Relaxed structures from a DFT study of the reaction Si-C + CH3OH → Si-OCH3 + H-C of one molecule with one Si-C bond in hydrogenated amorphous silicon carbide (SiC:H) with 42% H (modelled as Si40C44H60)

They can include metastable forms, forms that only their symmetry keeps from distorting, and reference structures, such as a clean host or a free molecule. Many lattices were held, and may come from another functional. Learned potentials proposed many of the starting structures, and made any amorphous part.

A cell of the film with the gas or its products, at a minimum along the reaction's path (45 C, 64 H, 1 O and 40 Si atoms), relaxed in r2SCAN+rVV10:
150
Lattice="11.4474 0.0899 0.2457 0.0923 10.924 -0.1013 0.2457 -0.1011 11.2469" pbc="T T T"
H 2.962 6.154 0.042
Si 8.577 6.274 0.124
C 1.975 2.382 0.222
Si 9.616 3.274 0.198
Si 3.109 0.865 0.308
H 6.322 9.297 0.402
H 2.863 9.38 0.411
C 2.204 10.26 0.453
C 3.434 5.309 0.559
H 5.423 0.439 1.047
C 9.544 4.94 1.044
Si 5.211 5.78 1.015
C 8.657 7.976 1.009
Si 10.514 8.556 1.008
C 10.634 1.942 1.087
H 7.406 2.645 1.103
H 10.551 5.334 1.241
H 4.945 7.211 1.244
H 11.331 7.377 1.412
C 4.53 0.838 1.546
Si 9.584 0.438 1.567
H 2.963 5.284 1.555
Si 0.785 2.382 1.728
H 5.413 3.584 1.853
H 4.792 1.805 1.98
H 9.092 4.746 2.03
Si 1.248 10.239 2.047
H 2.026 7.936 2.198
H 7.106 9.89 2.179
C 10.831 9.996 2.184
H 4.307 0.153 2.373
H 7.291 0.968 2.425
H 0.736 3.71 2.399
C 5.639 4.527 2.376
H 6.726 4.506 2.534
H 5.459 8.017 2.68
Si 7.729 8.653 2.683
H 6.469 6.607 2.849
C 1.351 1.034 2.901
C 8.293 1.035 2.861
C 2.144 8.796 2.872
H 3.216 9.034 2.89
H 8.522 2.102 2.966
H 2.406 1.25 3.119
C 6.29 7.604 3.252
H 10.694 7.755 3.505
H 8.639 6.078 3.667
H 3.401 5.032 3.789
H 0.826 1.121 3.857
H 1.866 8.476 3.873
Si 10.447 9.175 3.852
H 4.428 1.952 4.039
Si 4.762 4.461 4.03
H 7.92 3.444 4.094
H 0.796 6.744 4.08
H 10.601 4.258 4.159
C 8.656 9.284 4.219
H 2.471 10.71 4.464
Si 8.308 0.319 4.614
H 10.588 1.385 4.613
H 5.209 9.749 4.656
C 4.617 2.73 4.786
C 8.771 6.168 4.755
Si 5.605 7.287 4.973
C 0.436 6.405 5.05
H 4.187 7.752 5.056
H 0.862 9.754 5.074
C 7.75 3.418 5.177
Si 10.464 5.328 5.201
C 5.631 5.483 5.328
C 9.873 1.253 5.43
H 2.033 2.261 5.469
H 1.232 5.833 5.531
Si 8.456 7.863 5.51
C 11.3 9.505 5.504
C 2.832 10.571 5.481
Si 7.448 5.18 5.642
H 3.083 9.521 5.631
H 3.65 0.247 5.699
Si 6.211 2.435 5.715
C 6.78 0.637 5.823
H 2.768 5.169 5.84
Si 5.935 9.887 5.955
Si 3.273 2.743 6.148
Si 9.256 2.904 6.166
C 6.714 8.119 6.213
H 8.231 9.857 6.318
H 1.577 0.939 6.438
Si 11.366 7.89 6.462
O 1.766 -0.01 6.551
C 3.127 4.515 6.635
Si 10.446 10.816 6.559
C 10.302 4.451 6.861
Si 4.892 4.93 6.984
C 9.605 7.628 7.018
C 8.773 10.295 7.141
H 0.907 2.667 7.363
C 5.817 3.299 7.394
H 4.357 8.819 7.426
Si 7.587 0.815 7.53
H 2.518 4.653 7.527
C 7.667 5.571 7.522
H 1.738 6.847 7.528
C 4.899 9.768 7.491
H 4.153 10.541 7.645
C 8.525 2.42 7.734
C 0.988 7.617 7.744
Si 9.418 5.941 7.836
H 2.978 0.906 7.948
C 3.48 1.864 7.856
Si 6.643 7.171 7.914
H 1.549 8.545 7.925
H 4.082 6.965 8.108
Si 7.371 3.849 8.21
Si 11.497 3.821 8.184
C 4.981 6.347 8.229
Si 8.927 8.872 8.248
H 0.429 0.495 8.312
C 10.839 0.286 8.432
H 0.889 4.867 8.367
H 2.847 2.537 8.459
Si 5.16 2.121 8.702
Si 9.734 1.732 8.944
Si 5.958 9.857 9.028
H 2.134 10.017 8.997
C 6.509 0.711 9.073
H 4.93 5.941 9.247
C 7.331 8.5 9.179
H 2.751 4.173 9.544
C 9.975 6.225 9.682
Si 11.629 7.308 9.658
Si 10.234 9.979 9.692
C 10.891 2.935 9.799
H 10.473 5.272 9.932
H 3.924 0.626 10.194
H 1.159 6.375 10.166
H 5.054 9.581 10.172
Si 1.344 10.166 10.246
Si 8.01 1.068 10.311
H 6.671 6.271 10.267
C 5.096 3.014 10.366
Si 6.846 3.851 10.436
Si 0.608 1.629 10.558
C 11.462 8.932 10.578
Si 3.369 3.676 10.801
Si 7.904 8.972 11.047
H 5.29 2.204 11.081
C 6.969 5.61 11.093
C 8.981 10.567 11.072
C 8.01 2.662 11.317

A cell of the film after the reaction (45 C, 64 H, 1 O and 40 Si atoms), relaxed in r2SCAN+rVV10:
150
Lattice="11.4474 0.0899 0.2457 0.0923 10.924 -0.1013 0.2457 -0.1011 11.2469" pbc="T T T"
C 1.95 2.489 0.234
Si 9.591 3.41 0.237
Si 8.513 6.396 0.164
Si 3.096 0.984 0.274
H 2.848 9.506 0.342
C 2.194 10.387 0.393
C 3.366 5.418 0.521
H 6.302 9.462 0.463
H 5.444 0.651 1.001
Si 5.131 5.854 1.029
Si 10.467 8.678 1.047
C 10.62 2.074 1.129
H 7.371 2.783 1.112
C 9.492 5.071 1.089
C 8.613 8.101 1.059
H 10.491 5.48 1.296
H 4.851 7.275 1.278
C 4.516 0.938 1.512
H 2.853 5.422 1.497
H 11.26 7.492 1.465
Si 9.562 0.574 1.598
H 5.405 3.633 1.743
Si 0.796 2.464 1.773
H 1.946 8.052 1.799
H 4.696 1.877 2.039
Si 1.234 10.333 1.983
H 9.035 4.868 2.071
C 10.812 10.132 2.197
H 4.328 0.165 2.269
C 5.563 4.542 2.342
H 7.139 10.043 2.254
H 5.578 8.233 2.443
H 7.275 1.119 2.468
H 0.766 3.774 2.479
H 6.645 4.569 2.534
C 2.04 8.773 2.621
H 6.481 6.803 2.755
Si 7.738 8.796 2.764
H 3.113 8.944 2.766
C 1.376 1.076 2.916
C 8.281 1.172 2.899
H 8.523 2.236 3.006
H 2.431 1.271 3.151
C 6.227 7.776 3.203
H 3.84 6.761 3.399
H 1.637 8.302 3.506
H 10.763 7.932 3.6
H 3.247 4.7 3.718
H 8.64 6.275 3.679
H 0.844 1.126 3.87
Si 10.504 9.354 3.909
Si 4.667 4.328 3.975
H 4.499 1.807 4.099
H 7.878 3.549 4.112
H 0.773 6.821 4.129
H 10.571 4.411 4.185
C 8.707 9.426 4.274
Si 4.9 7.096 4.38
Si 8.306 0.455 4.653
H 10.584 1.547 4.662
H 5.2 9.936 4.682
C 4.612 2.643 4.797
C 8.722 6.318 4.774
H 3.085 9.634 4.837
C 0.397 6.53 5.109
C 7.697 3.557 5.194
C 5.485 5.535 5.206
Si 10.41 5.465 5.239
H 2.12 8.176 5.19
H 0.95 10.007 5.2
C 9.852 1.405 5.463
H 2.012 2.077 5.492
O 4.112 7.963 5.541
C 2.965 8.774 5.506
Si 7.344 5.335 5.594
H 1.173 5.939 5.602
Si 8.5 8.013 5.562
C 11.384 9.702 5.595
Si 6.199 2.511 5.744
H 6.236 7.654 5.69
H 2.635 5.074 5.76
C 6.795 0.74 5.868
Si 5.914 10.005 5.983
Si 3.227 2.665 6.121
Si 9.209 3.052 6.194
C 6.817 8.314 6.32
H 8.241 10.002 6.353
Si 11.383 8.032 6.536
H 2.777 9.151 6.512
C 3.051 4.469 6.567
Si 10.338 0.06 6.704
C 10.254 4.583 6.891
Si 4.789 5.015 6.909
C 9.628 7.763 7.066
C 8.779 10.42 7.186
H 0.849 2.782 7.37
C 5.759 3.41 7.388
H 2.432 4.591 7.456
C 7.607 5.703 7.498
H 4.46 8.902 7.5
C 4.909 9.893 7.539
Si 7.582 0.936 7.567
H 1.682 6.86 7.607
H 4.113 10.611 7.689
C 3.441 1.86 7.845
C 8.491 2.557 7.765
Si 9.365 6.065 7.848
C 0.97 7.664 7.832
H 2.945 0.894 7.94
Si 6.611 7.292 7.95
H 4.029 7.07 8.076
H 1.583 8.54 8.076
Si 11.461 3.944 8.205
Si 7.31 3.983 8.205
C 4.923 6.442 8.165
H 0.424 0.686 8.323
Si 8.912 8.995 8.292
H 2.778 2.532 8.418
H 0.856 4.988 8.383
C 10.84 0.44 8.46
Si 5.119 2.213 8.702
Si 9.71 1.877 8.972
H 2.033 10.146 8.951
C 6.503 0.842 9.106
Si 5.956 9.998 9.069
H 4.881 5.995 9.169
C 7.315 8.621 9.235
H 2.701 4.231 9.507
C 9.891 6.333 9.713
Si 11.56 7.388 9.72
Si 10.213 10.116 9.727
C 10.863 3.073 9.837
H 10.376 5.371 9.955
H 3.905 0.763 10.159
H 5.05 9.723 10.211
Si 1.291 10.29 10.235
Si 7.992 1.201 10.338
H 1.053 6.447 10.265
H 6.601 6.403 10.312
C 5.055 3.126 10.358
Si 6.805 3.977 10.435
Si 0.572 1.759 10.59
C 11.424 9.037 10.611
Si 3.321 3.777 10.78
H 5.251 2.324 11.081
C 6.906 5.727 11.125
Si 7.877 9.109 11.102
C 8.963 10.703 11.107
H 3.188 6.166 11.216
C 7.984 2.799 11.329

A cell of the film with the gas or its products, at a minimum along the reaction's path (45 C, 64 H, 1 O and 40 Si atoms), relaxed in r2SCAN+rVV10:
150
Lattice="10.943 0.0954 0.0464 0.0958 11.2304 -0.11 0.0471 -0.1086 11.5707" pbc="T T T"
H 0.774 7.287 -0.054
Si 9.592 3.044 0.049
C 7.866 3.924 0.014
Si 8.409 5.705 -0.011
H 7.235 7.888 0.016
H 3.109 1.011 0.108
C 6.927 6.84 0.139
H 7.89 10.868 0.063
H 5.606 10.991 0.158
H 1.852 3.413 0.339
Si 4.122 4.436 0.274
H 10.08 9.647 0.391
C 10.873 10.395 0.505
O 1.446 2.586 0.65
Si 1.605 9.486 0.63
Si 3.109 6.893 0.774
C 1.412 7.641 0.761
H 2.901 4.16 1.035
H 10.615 5.846 1.071
C 4.529 8.079 1.083
H 5.845 1.365 1.347
C 6.858 1.783 1.424
H 10.642 10.998 1.393
C 9.588 5.827 1.451
Si 6.902 3.703 1.634
C 5.388 4.868 1.597
Si 5.871 6.775 1.649
H 0.933 7.354 1.699
H 3 11.105 1.826
H 3.079 2.149 1.902
C 1.989 2.302 1.923
C 9.847 2.781 1.884
H 9.433 6.788 1.941
H 3.063 5.989 1.953
C 2.551 10.144 2.099
H 10.811 2.382 2.156
H 7.272 1.283 2.312
H 1.533 1.37 2.253
H 9.106 2.087 2.289
H 4.85 4.584 2.51
H 10.16 8.494 2.649
Si 3.914 8.977 2.579
H 1.766 3.087 2.661
Si 9.491 4.432 2.705
H 7.707 7.634 2.978
H 1.905 10.331 2.966
H 4.669 1.103 3.348
C 7.726 4.229 3.281
C 6.738 7.215 3.303
H 3.248 7.84 3.314
C 10.413 8.193 3.67
H 0.552 8.259 3.748
H 9.391 0.167 3.763
H 10.478 4.676 3.801
H 10.236 7.124 3.795
H 7.754 3.329 3.922
H 4.61 5.589 3.927
C 5.024 9.69 3.851
H 0.208 10.856 3.933
H 2.199 1.356 4.125
H 5.324 2.767 4.242
H 7.564 0.44 4.349
Si 6.999 5.658 4.301
Si 5.128 0.225 4.45
C 10.154 11.015 4.434
Si 6.24 8.523 4.613
C 5.179 5.381 4.843
Si 9.63 9.299 4.935
H 2.658 3.67 5.02
C 6.819 0.63 5.13
H 9.237 5.797 5.143
H 2.503 9.044 5.212
H 2.907 6.675 5.344
H 6.89 1.69 5.385
Si 4.981 3.631 5.389
C 7.804 9.137 5.444
Si 3.91 9.508 5.395
Si 2.537 1.383 5.562
H 9.853 2.289 5.554
C 8.294 5.951 5.687
H 0.996 5.751 5.761
C 3.877 0.131 5.869
C 3.151 3.176 5.888
Si 10.179 0.914 6.024
H 0.303 4.158 6.038
Si 4.225 6.489 6.019
H 1.343 10.836 6.064
C 5.033 8.158 6.156
C 1.068 0.658 6.479
C 0.827 4.988 6.529
Si 7.445 10.75 6.452
Si 8.44 7.713 6.559
H 0.134 8.002 6.636
C 10.132 8.646 6.631
C 6.272 3.662 6.75
Si 7.951 4.545 6.985
H 6.5 2.652 7.103
Si 2.434 4.334 7.251
H 0.154 5.399 7.29
C 8.974 0.28 7.391
H 10.015 3.077 7.369
H 5.335 1.624 7.482
Si 4.557 0.393 7.552
C 3.836 5.564 7.608
C 6.02 10.391 7.754
H 1.404 7.077 7.92
Si 5.778 8.496 7.873
C 9.111 3.28 7.952
H 2.832 9.417 7.969
Si 9.948 9.966 8.008
Si 5.147 4.303 8.123
C 7.502 7.751 8.193
Si 1.381 0.629 8.308
Si 7.766 5.951 8.748
Si 8.696 1.608 8.813
H 0.541 1.737 8.8
H 9.495 3.894 8.775
C 3.237 0.858 8.874
C 1.716 7.298 8.944
C 0.525 10.382 8.93
C 2.156 3.696 9.011
Si 3.451 6.587 9.148
Si 1.901 9.14 9.132
H 1.224 3.17 9.197
Si 3.737 2.709 9.278
Si 8.232 9.144 9.346
C 6.301 4.924 9.435
C 4.891 7.787 9.403
Si 6.583 10.89 9.447
H 2.121 4.604 9.625
H 0.994 6.824 9.613
C 7.044 1.475 9.735
H 10.048 5.318 9.678
C 9.237 6.008 9.92
H 9.656 7.019 9.915
Si 6.546 3.264 10.348
Si 5.631 6.338 10.418
Si 3.474 0.013 10.559
C 9.543 1.384 10.579
Si 10.94 0.167 10.705
H 8.705 8.643 10.66
C 2.748 9.58 10.703
C 5.302 10.547 10.747
H 1.26 0.813 10.84
C 4.755 2.893 10.876
C 3.838 5.849 10.869
Si 4.501 8.869 10.923
H 10.623 3.907 11.091
Si 7.854 0.979 11.411
H 4.72 2.012 11.52

A cell of the film with the gas or its products, at a minimum along the reaction's path (45 C, 64 H, 1 O and 40 Si atoms), relaxed in r2SCAN+rVV10:
150
Lattice="10.943 0.0954 0.0464 0.0958 11.2304 -0.11 0.0471 -0.1086 11.5707" pbc="T T T"
H 0.748 7.267 -0.055
H 7.185 7.859 0.029
H 7.9 10.827 0.029
H 3.075 1.032 0.105
C 6.896 6.805 0.135
H 5.616 10.959 0.16
Si 4.018 4.329 0.25
H 10.07 9.631 0.351
C 10.861 10.374 0.503
Si 1.592 9.459 0.631
H 2.696 3.853 0.724
Si 3.092 6.837 0.735
C 1.402 7.61 0.751
H 10.595 5.853 1.036
C 4.498 8.031 1.071
C 6.946 1.743 1.42
C 9.572 5.832 1.426
H 10.624 10.944 1.411
H 5.981 1.223 1.479
Si 6.883 3.663 1.592
C 5.332 4.794 1.555
Si 5.828 6.704 1.635
H 0.933 7.319 1.694
H 0.23 2.626 1.793
C 10.087 2.854 1.779
H 3.053 5.894 1.877
H 9.416 6.793 1.916
H 2.911 11.123 1.868
C 2.517 10.127 2.11
H 1.399 4.352 2.238
H 7.506 1.35 2.283
H 9.631 1.981 2.261
H 4.831 4.495 2.481
Si 3.884 8.94 2.562
Si 9.493 4.425 2.66
H 10.19 8.45 2.663
H 2.942 2.492 2.949
O 3.095 3.446 3.038
H 7.67 7.563 2.951
H 1.859 10.25 2.978
C 1.844 4.094 3.208
C 7.729 4.165 3.226
H 4.656 1.036 3.327
C 6.707 7.142 3.291
H 3.191 7.809 3.285
C 10.426 8.141 3.685
H 9.357 0.11 3.765
H 1.145 3.462 3.767
H 10.367 4.73 3.824
H 2.018 5.023 3.762
H 10.239 7.072 3.8
H 0.563 8.201 3.781
C 5.007 9.626 3.84
H 7.757 3.259 3.86
H 4.604 5.47 3.919
H 0.185 10.817 3.909
H 2.156 1.344 4.127
H 7.543 0.373 4.331
H 5.332 2.65 4.306
Si 6.993 5.585 4.283
Si 5.114 0.162 4.439
C 10.137 10.966 4.424
Si 6.227 8.457 4.6
C 5.176 5.292 4.839
Si 9.625 9.249 4.937
C 6.805 0.569 5.116
H 9.232 5.75 5.136
H 2.679 3.606 5.154
H 2.489 8.974 5.212
H 2.907 6.603 5.323
H 6.879 1.628 5.37
Si 4.974 3.547 5.416
C 7.794 9.081 5.429
Si 3.897 9.439 5.386
H 9.866 2.241 5.546
Si 2.526 1.328 5.58
C 8.285 5.901 5.674
C 3.858 0.064 5.853
H 0.998 5.727 5.857
Si 10.171 0.859 6.016
C 3.163 3.085 5.994
Si 4.223 6.417 6.007
H 0.304 4.122 6.055
C 5.024 8.093 6.148
H 1.33 10.762 6.065
Si 7.432 10.695 6.44
C 1.056 0.586 6.471
C 0.827 4.927 6.586
Si 8.428 7.668 6.553
H 0.123 7.963 6.641
C 10.124 8.612 6.642
C 6.279 3.611 6.764
Si 7.949 4.503 6.98
H 6.513 2.609 7.133
H 10.013 3.033 7.35
Si 2.432 4.266 7.314
C 8.963 0.236 7.381
H 5.317 1.577 7.445
H 0.15 5.306 7.36
Si 4.543 0.344 7.537
C 3.828 5.518 7.609
C 6.005 10.344 7.743
C 9.114 3.241 7.939
H 1.397 7.076 7.912
Si 5.762 8.448 7.867
H 2.817 9.402 7.976
Si 9.941 9.937 8.025
Si 5.147 4.263 8.124
C 7.489 7.714 8.185
Si 1.381 0.599 8.297
Si 7.758 5.918 8.737
Si 8.688 1.57 8.791
H 0.55 1.725 8.761
H 9.508 3.853 8.758
C 3.234 0.819 8.868
C 1.707 7.281 8.94
C 0.523 10.378 8.96
C 2.172 3.65 9.075
Si 3.437 6.55 9.139
Si 1.895 9.123 9.144
Si 3.758 2.661 9.283
H 1.247 3.119 9.271
Si 8.213 9.104 9.345
C 6.302 4.895 9.425
C 4.875 7.753 9.403
Si 6.569 10.856 9.435
H 0.983 6.795 9.599
C 7.043 1.436 9.712
H 2.15 4.541 9.711
H 10.036 5.294 9.676
C 9.228 5.992 9.905
H 9.652 6.999 9.887
Si 6.552 3.234 10.327
Si 5.607 6.288 10.415
Si 3.473 0.003 10.569
C 9.531 1.363 10.56
Si 10.935 0.176 10.728
H 8.672 8.604 10.663
C 2.74 9.573 10.712
C 3.823 5.786 10.844
C 5.294 10.524 10.752
H 1.206 0.913 10.945
C 4.793 2.836 10.861
Si 4.489 8.839 10.921
H 10.658 3.861 10.981
Si 7.862 0.939 11.383
H 4.775 1.965 11.52
Si 9.637 2.943 11.549
Si 8.439 5.591 11.541
C 7.923 3.801 11.558

A cell of the film with the gas or its products, at a minimum along the reaction's path (45 C, 64 H, 1 O and 40 Si atoms), relaxed in r2SCAN+rVV10:
150
Lattice="10.943 0.0954 0.0464 0.0958 11.2304 -0.11 0.0471 -0.1086 11.5707" pbc="T T T"
Si 7.839 1.011 0.107
H 4.797 1.979 0.183
Si 8.369 5.644 0.219
H 0.741 7.234 0.167
H 7.135 7.786 0.218
Si 9.534 3.024 0.302
C 7.823 3.864 0.272
H 7.953 10.79 0.322
H 3.123 0.949 0.382
C 6.859 6.73 0.351
H 5.643 10.807 0.448
Si 4.045 4.245 0.55
H 10.076 9.568 0.598
C 10.862 10.315 0.748
Si 1.599 9.405 0.872
Si 3.066 6.76 0.986
C 1.391 7.561 0.984
H 2.848 3.716 1.267
H 10.568 5.901 1.269
C 4.482 7.948 1.319
C 6.977 1.695 1.727
C 9.551 5.832 1.665
H 10.63 10.879 1.662
H 6.024 1.151 1.793
Si 6.883 3.617 1.891
C 5.332 4.744 1.857
Si 5.834 6.663 1.883
H 0.907 7.273 1.92
H 0.297 2.726 2.009
C 10.141 2.854 2.067
H 2.983 5.819 2.135
H 2.9 11.077 2.123
H 9.352 6.78 2.163
C 2.523 10.072 2.348
H 7.556 1.315 2.584
H 9.791 1.981 2.63
H 4.806 4.478 2.78
Si 3.892 8.892 2.806
Si 9.532 4.429 2.905
H 10.152 8.489 2.9
H 7.71 7.597 3.13
H 1.861 10.177 3.216
C 7.783 4.156 3.479
C 6.774 7.149 3.507
H 3.192 7.778 3.54
H 4.662 1.043 3.651
H 0.577 8.197 3.949
C 10.433 8.155 3.904
H 10.237 7.088 4.002
H 9.416 0.112 4.052
H 7.833 3.273 4.14
H 10.4 4.742 4.059
H 4.718 5.574 4.137
C 5.036 9.587 4.074
H 2.506 5.522 4.24
H 0.247 10.829 4.191
H 2.156 1.096 4.31
H 5.594 2.761 4.332
Si 7.086 5.602 4.508
H 7.573 0.332 4.602
Si 5.142 0.118 4.707
H 1.138 4.5 4.668
C 10.199 10.965 4.708
H 2.992 3.24 4.761
Si 6.304 8.462 4.836
C 1.801 5.292 5.04
C 5.274 5.328 5.05
H 1.184 6.18 5.218
Si 9.683 9.245 5.2
C 6.832 0.529 5.385
H 9.308 5.72 5.422
Si 5.116 3.539 5.493
H 3.165 6.904 5.55
H 2.558 8.919 5.516
H 6.902 1.591 5.624
Si 2.582 1.231 5.734
C 7.861 9.072 5.683
Si 3.967 9.389 5.657
H 9.895 2.232 5.827
C 3.304 2.997 5.798
C 8.346 5.88 5.933
C 3.907 -0.002 6.135
Si 4.384 6.478 6.237
Si 10.221 0.857 6.299
C 5.176 8.12 6.415
H 1.372 10.777 6.387
H 0.082 4.195 6.617
Si 2.465 4.497 6.622
Si 7.473 10.665 6.714
C 1.117 0.617 6.754
Si 8.475 7.651 6.815
C 6.278 3.573 6.942
H 0.17 7.943 6.909
C 10.172 8.593 6.904
Si 7.927 4.476 7.222
H 6.519 2.568 7.295
C 0.826 4.198 7.419
H 9.874 2.94 7.586
C 8.996 0.213 7.657
H 5.361 1.531 7.727
C 3.79 5.449 7.704
Si 4.588 0.294 7.813
H 0.785 3.25 7.944
C 6.054 10.309 8.037
H 0.55 4.986 8.124
H 1.352 7.04 8.134
Si 5.815 8.415 8.146
C 9.018 3.189 8.209
H 2.831 9.349 8.213
Si 5.095 4.191 8.282
Si 9.982 9.919 8.289
C 7.533 7.686 8.456
Si 1.448 0.613 8.58
H 9.467 3.804 8.995
Si 7.729 5.875 8.98
Si 8.671 1.529 9.076
H 0.714 1.778 9.109
C 3.297 0.769 9.156
C 1.678 7.228 9.162
C 0.563 10.38 9.211
Si 3.38 6.41 9.326
Si 1.909 9.079 9.38
Si 3.849 2.588 9.522
O 2.504 3.542 9.552
C 6.256 4.817 9.622
C 4.842 7.641 9.618
Si 8.269 9.06 9.623
Si 6.605 10.792 9.732
H 0.937 6.765 9.819
H 0.508 3.57 9.861
H 9.993 5.211 9.907
C 7.05 1.371 10.018
C 9.195 5.912 10.146
H 9.63 6.914 10.126
C 1.425 3.631 10.44
Si 6.551 3.187 10.584
Si 5.56 6.19 10.641
Si 3.611 11.154 10.733
C 9.561 1.36 10.835
H 8.728 8.539 10.935
Si 10.952 0.14 10.996
H 1.449 4.597 10.964
C 2.752 9.505 10.954
C 5.323 10.411 11.025
C 4.815 2.766 11.13
C 3.779 5.678 11.095
H 1.425 2.828 11.184
Si 4.481 8.735 11.154
H 1.243 0.818 11.264
H 10.443 3.996 11.413

A cell of the film after the reaction (45 C, 64 H, 1 O and 40 Si atoms), relaxed in r2SCAN+rVV10:
150
Lattice="10.943 0.0954 0.0464 0.0958 11.2304 -0.11 0.0471 -0.1086 11.5707" pbc="T T T"
Si 7.841 1.012 0.106
H 4.796 1.979 0.183
Si 8.367 5.644 0.219
H 0.739 7.235 0.168
H 7.134 7.787 0.217
Si 9.535 3.026 0.303
C 7.823 3.864 0.272
C 6.858 6.731 0.35
H 7.955 10.791 0.321
H 3.123 0.948 0.381
H 5.643 10.807 0.448
Si 4.045 4.245 0.55
H 10.076 9.572 0.601
C 10.864 10.318 0.748
Si 1.599 9.406 0.872
Si 3.065 6.761 0.985
C 1.391 7.562 0.984
H 2.849 3.716 1.268
H 10.565 5.907 1.273
C 4.482 7.947 1.318
C 6.976 1.695 1.726
C 9.548 5.833 1.667
H 10.634 10.884 1.662
H 6.022 1.152 1.789
Si 6.883 3.616 1.89
C 5.331 4.745 1.856
Si 5.834 6.663 1.882
H 0.908 7.275 1.921
H 0.296 2.728 2.01
C 10.14 2.855 2.068
H 2.982 5.82 2.135
H 2.901 11.077 2.123
H 9.344 6.781 2.165
C 2.524 10.072 2.348
H 7.553 1.313 2.583
H 9.79 1.983 2.632
H 4.806 4.478 2.78
Si 3.892 8.892 2.806
Si 9.53 4.43 2.906
H 10.154 8.487 2.9
H 7.709 7.596 3.13
H 1.862 10.178 3.215
C 7.781 4.156 3.479
C 6.773 7.148 3.507
H 3.192 7.779 3.54
H 4.664 1.042 3.65
H 0.579 8.197 3.95
C 10.434 8.154 3.904
H 10.239 7.086 4.002
H 9.415 0.11 4.051
H 7.832 3.272 4.139
H 10.398 4.744 4.059
H 4.715 5.574 4.136
C 5.037 9.587 4.073
H 2.504 5.514 4.238
H 0.246 10.828 4.188
H 2.159 1.093 4.308
H 5.591 2.761 4.332
Si 7.084 5.602 4.508
H 7.575 0.334 4.602
Si 5.144 0.118 4.707
H 1.131 4.5 4.673
C 10.199 10.964 4.706
H 2.989 3.24 4.76
Si 6.304 8.461 4.835
C 1.799 5.29 5.041
C 5.271 5.328 5.048
H 1.186 6.181 5.215
Si 9.684 9.244 5.199
C 6.834 0.529 5.385
H 9.305 5.72 5.42
Si 5.112 3.539 5.492
H 3.163 6.903 5.55
H 2.559 8.92 5.515
H 6.902 1.591 5.625
Si 2.583 1.229 5.732
C 7.861 9.072 5.683
Si 3.968 9.39 5.657
H 9.905 2.231 5.824
C 3.3 2.997 5.798
C 8.344 5.88 5.932
C 3.91 -0.002 6.135
Si 4.383 6.478 6.237
Si 10.224 0.854 6.298
C 5.177 8.119 6.414
H 1.374 10.771 6.385
Si 2.463 4.498 6.623
H 0.064 4.264 6.65
Si 7.474 10.665 6.714
C 1.119 0.611 6.752
Si 8.474 7.65 6.815
C 6.276 3.573 6.941
H 0.17 7.944 6.909
C 10.172 8.592 6.904
Si 7.925 4.476 7.221
H 6.516 2.567 7.292
C 0.827 4.212 7.433
H 9.864 2.933 7.568
C 8.997 0.213 7.656
H 5.365 1.529 7.729
C 3.791 5.449 7.704
Si 4.589 0.293 7.812
H 0.774 3.242 7.916
C 6.055 10.308 8.036
H 1.347 7.038 8.137
Si 5.815 8.414 8.146
C 9.019 3.189 8.203
H 0.589 4.97 8.182
H 2.83 9.347 8.212
Si 5.094 4.191 8.281
Si 9.983 9.919 8.289
C 7.533 7.685 8.457
Si 1.45 0.61 8.578
H 9.481 3.805 8.98
Si 7.728 5.874 8.979
Si 8.672 1.531 9.075
H 0.715 1.775 9.102
C 3.297 0.768 9.155
C 1.677 7.228 9.164
C 0.563 10.38 9.211
Si 3.379 6.41 9.326
Si 1.909 9.078 9.38
Si 3.848 2.587 9.521
O 2.501 3.539 9.548
C 6.255 4.816 9.622
C 4.842 7.641 9.618
Si 8.27 9.059 9.623
Si 6.606 10.791 9.731
H 0.938 6.768 9.824
H 0.506 3.532 9.867
H 9.99 5.205 9.909
C 7.051 1.371 10.018
C 9.194 5.91 10.146
H 9.633 6.91 10.123
C 1.424 3.626 10.439
Si 6.55 3.187 10.583
Si 5.559 6.19 10.64
Si 3.611 11.153 10.732
C 9.562 1.362 10.834
H 1.432 4.605 10.94
H 8.731 8.539 10.934
Si 10.954 0.142 10.995
C 2.753 9.505 10.953
C 5.324 10.411 11.025
C 4.814 2.766 11.129
C 3.778 5.678 11.095
H 1.444 2.842 11.202
Si 4.482 8.735 11.153
H 1.245 0.82 11.261
H 10.444 3.998 11.417
